r2SCAN predicts that a neutral Mo vacancy (site 1 of 5) in WMo8Pt3 (space group P2/m) (24-atom cell) has a density of states within about 0.4 eV of the Fermi level of 0.846 states/eV per atom.